Calculated properties

transition-state theory on optB88-vdW//r2SCAN+rVV10 predicts that the reaction C5H4N* + H2 → pyridine + H* at a full inhibitor layer of pyridine (bound by pyridine → C5H4N* + ½ H2; 4.7 per nm²) on clean (111) facet of Cu (at a gas pressure of 10 Pa, in a 1.48 nm² simulation cell) (remark: r2SCAN+rVV10 missed its lab check on layers' densities and losses) has a log10 of the net rate per site in s⁻¹, ignoring competing reactions (150 °C) of -7.6, a log10 of the net rate per site in s⁻¹, ignoring competing reactions (250 °C) of -5.6, a log10 of the net rate per site in s⁻¹, ignoring competing reactions (350 °C) of -4.2 and a log10 of the net rate per site in s⁻¹, ignoring competing reactions (450 °C) of -3.2.
transition-state theory on r2SCAN+rVV10 predicts that the reaction O-H* + MoO2Cl2 → O-MoO2Cl* + HCl at a full inhibitor layer of CF3COOH (bound by CF3COOH + OH* → C2O2F3* + H2O; 3.6 per nm²) on a-Al₂O₃ with an OH site density of 7.2 sites/nm² (at a gas pressure of 10 Pa, in a 1.11 nm² simulation cell) (remark: not checked against measurements; an unconfirmed saddle; one patch of a glass that a learned potential made; other bonds change too; the slab has a lower form; with estimated vibrations) has a log10 of the net rate per site in s⁻¹, ignoring competing reactions (250 °C) of -7.0, a log10 of the net rate per site in s⁻¹, ignoring competing reactions (400 °C) of -5.6 and a log10 of the net rate per site in s⁻¹, ignoring competing reactions (550 °C) of -4.7.
transition-state theory on HSE06-D3(BJ)//r2SCAN+rVV10 gives the reaction N-H* + WF6 → N-WF5* + HF at a full inhibitor layer of acetic acid (bound by AcOH + NH2* → C2H3O2* + NH3; 4.3 per nm²) on amorphous Si3N4 with 4.3 NH2 and 4.3 NH per nm² (1.16 nm² cell, gas at 10 Pa) (remark: not checked against measurements; its edge-sharing tetrahedra may be unusually reactive; one patch of a glass that a learned potential made; the slab has a lower form; with estimated vibrations) a log10 of the net rate per site in s⁻¹, ignoring competing reactions (250 °C) of -7.7, a log10 of the net rate per site in s⁻¹, ignoring competing reactions (400 °C) of -6.1 and a log10 of the net rate per site in s⁻¹, ignoring competing reactions (550 °C) of -5.0.
transition-state theory on r2SCAN+rVV10 gives the reaction Hf(NMe2)4 → C8H23HfN4* + H* (by C-H scission; Hf(NMe2)4 = tetrakis(dimethylamido)hafnium) at a full inhibitor layer of chlorotrimethylsilane (bound by SiMe3Cl → SiC3H9* + Cl*; 2.0 per nm²), less one molecule per cell, on clean (110) facet of W (at a gas pressure of 10 Pa, in a 1.48 nm² simulation cell) (remark: not checked against measurements; an unconfirmed saddle; assumes that the H is carried off; the inhibitors move aside, over an unknown barrier; with estimated vibrations) a log10 of the net rate per site in s⁻¹, ignoring competing reactions (150 °C) of 4.1, a log10 of the net rate per site in s⁻¹, ignoring competing reactions (250 °C) of 4.1 and a log10 of the net rate per site in s⁻¹, ignoring competing reactions (350 °C) of 4.0.
transition-state theory on HSE06-D3(BJ)//r2SCAN+rVV10 predicts that the reaction Hf(NMe2)4 → HfC8H24N4(H)* (in which the surface's O-H bond parts, with what it took from the surface in brackets; Hf(NMe2)4 = tetrakis(dimethylamido)hafnium) on a-HfO₂ with an OH site density of 6.7 sites/nm² (at a gas pressure of 10 Pa, in a 1.19 nm² simulation cell) (remark: r2SCAN+rVV10 missed its lab check on sticking probabilities; from a constrained structure, not a true saddle; includes a rearrangement of the surface; one patch of a glass that a learned potential made; the product can fall back, so it assumes a further step that takes 1 s; with estimated vibrations) has a log10 of the net rate per site in s⁻¹, ignoring competing reactions (150 °C) of 4.1, a log10 of the net rate per site in s⁻¹, ignoring competing reactions (250 °C) of 4.1, a log10 of the net rate per site in s⁻¹, ignoring competing reactions (350 °C) of 2.4 and a log10 of the net rate per site in s⁻¹, ignoring competing reactions (450 °C) of -0.8.
transition-state theory on optB88-vdW//r2SCAN+rVV10 gives the reaction O-H* + HfCl4 → O-HfCl3* + HCl at a full inhibitor layer of 2,2,6,6-tetramethyl-3,5-heptanedione (enol) (bound by Hthd + OH* → C11H19O2* + H2O; 1.4 per nm²), less one molecule per cell, on a-SiO₂ with an OH site density of 4.1 sites/nm² (at a gas pressure of 10 Pa, in a 1.45 nm² simulation cell) (remark: not checked against measurements; one patch of a glass that a learned potential made; the slab has a lower form; with estimated vibrations) a log10 of the net rate per site in s⁻¹, ignoring competing reactions (150 °C) of 4.2, a log10 of the net rate per site in s⁻¹, ignoring competing reactions (250 °C) of 4.1 and a log10 of the net rate per site in s⁻¹, ignoring competing reactions (350 °C) of 4.1.
transition-state theory on HSE06-D3(BJ)//r2SCAN+rVV10 predicts that the reaction C3H9OSi* + H2 → C3H10OSi + H* at a full inhibitor layer of (dimethylamino)trimethylsilane (bound by SiMe3(NMe2) + H* → SiC3H9* + C2H7N; 3.0 per nm²) on hydroxylated (1̄11) surface of monoclinic ZrO₂, with 4.5 bridging OH groups per nm² (at a gas pressure of 10 Pa, in a 1.33 nm² simulation cell) (remark: r2SCAN+rVV10 missed its lab check on layers' densities and losses; a higher saddle may lie on the way; a lower path may exist) has a log10 of the net rate per site in s⁻¹, ignoring competing reactions (150 °C) of -17.6, a log10 of the net rate per site in s⁻¹, ignoring competing reactions (250 °C) of -12.6, a log10 of the net rate per site in s⁻¹, ignoring competing reactions (350 °C) of -9.3 and a log10 of the net rate per site in s⁻¹, ignoring competing reactions (450 °C) of -6.9.
transition-state theory on optB88-vdW//r2SCAN+rVV10 predicts that the reaction Ru(EtCp)(dmpd) → C14H19Ru* + H* (by C-H scission; Ru(EtCp)(dmpd) = (2,4-dimethylpentadienyl)(ethylcyclopentadienyl)ruthenium) at a full inhibitor layer of (dimethylamino)trimethylsilane (bound by SiMe3(NMe2) → SiC5H14N* + ½ H2; 1.9 per nm²) on clean (0001) facet of Ru (at a gas pressure of 10 Pa, in a 1.57 nm² simulation cell) (remark: not checked against measurements; assumes that the H is carried off; the inhibitors move aside, over an unknown barrier; with estimated vibrations) has a log10 of the net rate per site in s⁻¹, ignoring competing reactions (150 °C) of -3.6, a log10 of the net rate per site in s⁻¹, ignoring competing reactions (250 °C) of -3.2 and a log10 of the net rate per site in s⁻¹, ignoring competing reactions (350 °C) of -2.8.
transition-state theory on HSE06-D3(BJ)//r2SCAN+rVV10 predicts that the reaction O-H* + MoO2Cl2 → O-MoO2Cl* + HCl at a full inhibitor layer of aniline (bound by aniline + OH* → C6H6N* + H2O; 2.7 per nm²) on amorphous MoO₃, OH coverage 4.1 nm⁻² (native MoOx model) (at a gas pressure of 10 Pa, in a 1.46 nm² simulation cell) (remark: not checked against measurements; from a constrained structure, not a true saddle; one patch of a glass that a learned potential made; with estimated vibrations) has a log10 of the net rate per site in s⁻¹, ignoring competing reactions (250 °C) of -1.4, a log10 of the net rate per site in s⁻¹, ignoring competing reactions (400 °C) of -1.4 and a log10 of the net rate per site in s⁻¹, ignoring competing reactions (550 °C) of -1.3.
transition-state theory on optB88-vdW//r2SCAN+rVV10 gives the reaction O-H* + AlMe2(OiPr) → O-AlMe2* + iPrOH (AlMe2(OiPr) = isopropoxodimethylaluminium) on TiN(111) ending in a complete oxygen layer at the would-be nitrogen sites, with every third O atom bonded to H (at a gas pressure of 10 Pa, in a 0.93 nm² simulation cell) (remark: r2SCAN+rVV10 missed its lab check on sticking probabilities; an upper limit; no saddle was found; with estimated vibrations) a log10 of the net rate per site in s⁻¹, ignoring competing reactions (150 °C) of 4.4, a log10 of the net rate per site in s⁻¹, ignoring competing reactions (250 °C) of 4.3, a log10 of the net rate per site in s⁻¹, ignoring competing reactions (350 °C) of 4.3 and a log10 of the net rate per site in s⁻¹, ignoring competing reactions (450 °C) of 4.2.
transition-state theory on rev-vdW-DF2//r2SCAN+rVV10 gives the reaction HfCl4 → HfCl3* + Cl* (with one of the surface's OH pulled off it and onto the Hf) on Cu₂O(100) model of the Cu native oxide, with 5.6 bridging OH sites per nm² (at a gas pressure of 10 Pa, in a 1.43 nm² simulation cell) (remark: this method missed its lab check on sticking probabilities; a lower path may exist; the product can fall back, so it assumes a further step that takes 1 s) a log10 of the net rate per site in s⁻¹, ignoring competing reactions (150 °C) of 3.6, a log10 of the net rate per site in s⁻¹, ignoring competing reactions (250 °C) of 2.0, a log10 of the net rate per site in s⁻¹, ignoring competing reactions (350 °C) of -0.2 and a log10 of the net rate per site in s⁻¹, ignoring competing reactions (450 °C) of -1.9.
transition-state theory on r2SCAN+rVV10 gives the reaction [C4H9O3P]H* + Mo(NtBu)2(NMe2)2 → [C4H9O3P]Mo(NtBu)2(NMe2)* + HNMe2 (Mo(NtBu)2(NMe2)2 = bis(tert-butylimido)bis(dimethylamido)molybdenum) at a full inhibitor layer of butylphosphonic acid (bound by BuPO3H2 → PC4H10O3* + ½ H2; 5.9 per nm²) on clean (110) facet of Mo (at a gas pressure of 10 Pa, in a 1.54 nm² simulation cell) (remark: not checked against measurements; from a constrained structure, not a true saddle; the final products' energy is unknown; with estimated vibrations) a log10 of the net rate per site in s⁻¹, ignoring competing reactions (150 °C) of -73.9, a log10 of the net rate per site in s⁻¹, ignoring competing reactions (250 °C) of -61.0 and a log10 of the net rate per site in s⁻¹, ignoring competing reactions (350 °C) of -52.2.
transition-state theory on r2SCAN+rVV10 predicts that the reaction Si-H* + Hf(MeCp)2Me(OMe) → Si-Hf(MeCp)2(OMe)* + CH4 (Hf(MeCp)2Me(OMe) = methoxo(methyl)bis(methylcyclopentadienyl)hafnium) on Si(100)-(2×1):H with one H per dimer atom (at a gas pressure of 10 Pa, in a 1.18 nm² simulation cell) (remark: this method missed its lab check on sticking probabilities; with estimated vibrations) has a log10 of the net rate per site in s⁻¹, ignoring competing reactions (150 °C) of -10.5, a log10 of the net rate per site in s⁻¹, ignoring competing reactions (250 °C) of -8.9, a log10 of the net rate per site in s⁻¹, ignoring competing reactions (350 °C) of -7.7 and a log10 of the net rate per site in s⁻¹, ignoring competing reactions (450 °C) of -6.8.